First-principles data

We ran DFT (r2SCAN) on Cu$_{2}$SrSi (space group P6$_{3}$/mmc) and found that its Cu–Si nearest-neighbor distance is 2.41 angstrom and its Sr–Cu nearest-neighbor distance is 3.02 angstrom.
We ran DFT (r2SCAN) on Pd$_{4}$Ca$_{4}$As$_{3}$ (space group C2/c) and found that its Pd–As nearest-neighbor distance is 2.49 angstrom, its Ca–Pd nearest-neighbor distance is 2.95 angstrom and its Ca–As nearest-neighbor distance is 2.98 angstrom.
We ran DFT (r2SCAN) on Ti$_{3}$CuNa$_{3}$S$_{8}$ (space group R$\bar{3}$m) and found that its Ti–S nearest-neighbor distance is 2.43 angstrom, its Cu–S nearest-neighbor distance is 2.48 angstrom and its Na–S nearest-neighbor distance is 2.79 angstrom.
We ran DFT (r2SCAN) on Ti2Ta4In3C3 (space group C2/c) and found that its Ta–C nearest-neighbor distance is 2.15 angstrom, its Ti–C nearest-neighbor distance is 2.15 angstrom and its Ti–In nearest-neighbor distance is 3.00 angstrom.
We ran DFT (r2SCAN) on Ba4Ag2N (space group P21/m) and found that its Ba–N nearest-neighbor distance is 2.46 angstrom and its Ba–Ag nearest-neighbor distance is 3.40 angstrom.
We ran DFT (r2SCAN) on Al$_{3}$Ir$_{2}$Ti (space group Pmc2$_{1}$) and found that its Ir–Al nearest-neighbor distance is 2.47 angstrom and its Ti–Ir nearest-neighbor distance is 2.65 angstrom.
We ran r2SCAN+rVV10 on cubic antiperovskite BiBa$_{3}$N and found that its Ba–N nearest-neighbor distance is 2.76 angstrom and its Ba–Bi nearest-neighbor distance is 3.90 angstrom.
We ran r2SCAN+rVV10 on C$_{9}$H$_{23}$N$_{3}$Si (space group P$\bar{1}$) and found that its H–C nearest-neighbor distance is 1.09 angstrom, its N–C nearest-neighbor distance is 1.45 angstrom and its Si–C nearest-neighbor distance is 1.87 angstrom.